Simulation summary

- 2H-WS$_2$, at 600 kelvin: r2SCAN+rVV10 median phonon mean free path for heat conduction 160 nm, median group velocity of heat-carrying phonons 3.0 km s⁻¹, median relaxation time of heat-carrying phonons 30 ps
- ordered Cd$_{0.5}$Zn$_{0.5}$Te$_{0.5}$Se$_{0.5}$ in R3m, no. 160, holes: r2SCAN+SOC (PF/τ)_max (300 K, abs(S) ≥ 100 μV/K) 3.5 ×10¹⁰ W/(m K² s)
- WO$_3$ in P$\bar{4}$2$_1$m, no. 113: r2SCAN+SOC intrinsic thermopower at 900 K -569 uV/K
- BaPbF6 in R-3, holes: HSE06+SOC Seebeck coefficient at 600 K and a carrier concentration of 1e+18 cm⁻³ 868 uV/K, Seebeck coefficient at 600 K and a carrier concentration of 1e+19 cm⁻³ 669 uV/K, Seebeck coefficient at 600 K and a carrier concentration of 1e+20 cm⁻³ 471 uV/K, Seebeck coefficient at 600 K and a carrier concentration of 1e+21 cm⁻³ 274 uV/K